DFT results

Calculations on an O atom (bonded to Mo) of intact adsorbed MoOCl4 on hydroxyl-covered anatase TiO2(001) with a terminal OH density of 4.7 × 10¹⁴ cm⁻² (0.78 nm⁻² coverage) with r2SCAN on r2SCAN+rVV10 geometries (remark: the real surface's full reconstruction is left out) yield a Bader charge on O in the ground state of -0.65 e.
With r²SCAN, we obtain for Si_Zr–Ta_Zr in monoclinic ZrO2 (space group P21/c) (charge -1, atom: O with 1 Ta at 2.05 Å and 2 Zr at 2.13 to 2.20 Å, 2.0 Å from the defect) a ground-state Bader charge of O of -1.28 e and a defect-induced change in the Bader charge on oxygen of 0.08 e.
With r²SCAN, we obtain for Cd on Hf's site in monoclinic HfO2 (space group P21/c) (charge 0) a net atomic charge from Bader analysis for one O atom 2.1 Å from the center of the defect of -1.25 e, a q_Bader(O) averaged over 2 atoms 2.2 Å from the defect center of -1.29 e, a q_Bader(O) averaged over 2 atoms 2.3 Å from the defect center of -1.32 e, a net atomic charge from Bader analysis for one O atom 2.4 Å from the center of the defect of -1.33 e, a net atomic charge from Bader analysis for one O atom 3.0 Å from the center of the defect of -0.70 e and a q_Bader(Hf) averaged over 2 atoms 3.4 Å from the defect center of 2.65 e.
Calculations on Ga on Al's site next to Ga on Al's site in α-Al2O3 (space group R-3c) (charge 0, atom: O with 2 Al at 1.85 Å and 2 Ga at 2.05 Å, 2.0 Å from the defect) with r²SCAN yield a ground-state Bader charge of O of -1.54 e and a defect-induced change in the Bader charge on oxygen of 0.14 e.
With r²SCAN, we obtain for Si on Al's site next to interstitial H in rhombohedral LaAlO3 (space group R-3c) (charge 0, atom: O with 1 Si at 1.72 Å and 4 La at 2.33 to 3.14 Å, 1.7 Å from the defect) a ground-state Bader charge of O of -1.50 e and a defect-induced change in the Bader charge on oxygen of 0.05 e.
With r2SCAN on r2SCAN+rVV10 geometries, we obtain for an O atom (in C2H7O3Sn; bonded to H and Sn) of the adsorbed product of the step O-Sn(OMe)3* + H2O → O-Sn(OH)(OMe)2* + MeOH (earlier: Sn(OMe)4 monomer binds at O-H and loses OMe as MeOH) on amorphous InGaZnO4 with 6.9 OH per nm² (coverage 0.86 per nm²) (remark: one small patch, and a learned potential made the glass; the surface is metastable, as it has a lower form; the product may have lower forms) a Bader charge on O in the ground state of -1.25 e, an O Bader charge (core-hole state, incl. hole charge) of -0.91 e and an adsorbate Bader electron gain in the core-hole state (overstates charge transfer) of 0.26.
With r2SCAN on r2SCAN+rVV10 geometries, we obtain for a surface O atom (bonded to Si, and to Ga of the adsorbate; 0.3 Å below the adsorbate-free surface's top heavy atom) beside the adsorbed product of the step O-GaCl2* + H → O-GaCl* + HCl (earlier: GaCl3 monomer binds at O-H and loses Cl as HCl) on α-cristobalite SiO2(101) with 4.9 single silanols per nm² (coverage 0.61 per nm²) (remark: the product may have lower forms) a Bader charge on O in the ground state of -1.46 e and an O Bader charge (core-hole state, incl. hole charge) of -0.84 e.
Calculations on a surface O atom (bonded to 2 H and Zn; donating 2 H bonds to O; 0.6 Å above the adsorbate-free surface's top heavy atom) beside reacted iPrOH (split into C3H7O (on Zn) and H (on O)) on hydroxylated (0001) slab of wurtzite ZnO (bridging OH: 5.6 nm⁻²) (0.92 nm⁻² coverage) with r2SCAN on r2SCAN+rVV10 geometries (remark: the slab has an unscreened polarization field; other products may be lower) yield a Bader charge on O in the ground state of -1.35 e and an O Bader charge (core-hole state, incl. hole charge) of -0.84 e.